Computed values

Task: estimate the r2SCANh result for GaZn₃RbS₅ [C2/c].
Answer: formation energy -1.13 eV/atom

Task: estimate the r2SCAN+U result for CuFe3O6 [R3].
Answer: formation energy -1.43 eV/atom

Q: What does r2SCANh give for Nb₁₅CrNi₈O₄₈ [P1]?
A: The formation energy is -2.57 eV/atom.

Task: estimate the r²SCAN result for Ti₂Zr₃Si₃ [P6₃/mcm].
Answer: formation energy -0.89 eV/atom

Q: What does PBEsol give for FeZrSi [Pnma]?
A: The formation energy is -0.84 eV/atom.

Q: What does r²SCAN give for HgMo₃Nb₃ [P4/nmm]?
A: The formation energy is -0.02 eV/atom.

Experimentally, MgBr2 (P-3m1) has a formation enthalpy of -524 kJ/mol (298 K).
Task: estimate the r2SCAN+rVV10 result for CdI2-type magnesium dibromide [P3̄m1].
Answer: formation energy -1.71 eV/atom

Task: estimate the PBEsol result for MAX-phase chromium aluminium carbide.
Answer: formation energy -0.23 eV/atom